First-principles data

## (100) crystal plane of beta-phase ZrF4, as a surface, reaction Zr(hfac)2* + F* + Hhfac(g) → Zr(hfac)3* + HF(g) at a top Zr atom (originally bonded to 6 F), 1.54 nm² cell
r²SCAN+rVV10 results
remark: not checked against measurements; a state may be metastable; crowded by its periodic images
reaction energy of the ligand's uptake: 0.18 eV